Simulation summary

| crystal | symmetry | case | functional | result |
|---|---|---|---|---|
| Al2PAs | I-42d | - | PBEsol+D3(BJ) | orientationally averaged effective hole mass (harmonic average) 0.296 m_e |
| Co2ZrSi2 | I4/mmm | iridium substituting for cobalt, doped with 10% iridium | HSE06 | average DOS within approximately ±0.4 eV of the Fermi level 0.296 states/eV per atom |
| ZrPbO4 | I41md | (100) surface plane, 10.4 Å thin film | HSE06 | average nearest-neighbour interatomic distance 2.044 angstrom; film thickness t from the outermost nuclear positions 9.608 angstrom; min. internuclear distance 1.944 angstrom |
| Ba2ZrPdO6 | Fm-3m | - | revTPSS | calculated max. energy gap near E_F 1.341 eV; calculated E_LUMO − E_HOMO 1.341 eV |